DFT results

CrPaO5 (space group Pbcm) by r2SCAN → volume 13.4 A^3/atom
Ho3Pt2 (space group P4/mbm) by r2SCAN → volume 23.0 A^3/atom